We ran r2SCAN+rVV10 on BiF5 in C2/c and found that its me* is 0.97 m_0.

We ran r2SCAN meta-GGA on perovskite LaErO3 and found that its me* is 3.00 m_0.